DFT results

sigma-5 (310)[001] symmetric tilt grain boundary in fcc Cu with Sc impurity, one solute atom per 0.81 nm² / r2SCAN (remark: not checked against measurements) / surface binding energy of the solute relative to a substitutional site in bulk Cu, negative for binding, for the site inherited from the cleaved boundary: -0.63 eV